Simulation summary

GGA-PBE predicts that Na3Cl2Br in P-6m2 has a me* of 0.39 m₀.